Calculated properties

formula & symmetry & functional & result \\
\hline
Ir$_5$Hf$_3$B$_2$ & #127 & PBEsol & density ρ 17.75 g/cm³; E$_{hull}$ (compound itself excluded from the hull) 87 meV atom⁻¹; density of states at the Fermi energy 0.31 per eV per atom \\
UFeSr$_2$O$_6$ & #14 & r2SCAN+U & density ρ 6.68 g/cm³; E$_{hull}$ (compound itself excluded from the hull) 19 meV atom⁻¹ \\
PtCa$_2$N$_2$ & #71 & r²SCAN & density ρ 6.73 g/cm³; E$_{hull}$ (compound itself excluded from the hull) 150 meV atom⁻¹; atomization energy per atom 4.59 eV atom⁻¹ \\
In$_3$PtBa$_2$ & #8 & r²SCAN & density ρ 7.34 g/cm³; E$_{hull}$ (compound itself excluded from the hull) 48 meV atom⁻¹; atomization energy per atom 3.52 eV atom⁻¹; density of states at the Fermi energy 0.31 per eV per atom \\